First-principles data

We ran DFT-LDA on AgCuCdSiSe4 [I-4] (remark: doubtful: it includes the strain energy of another functional's geometry) and found that its formation energy per atom is -0.30 eV/atom.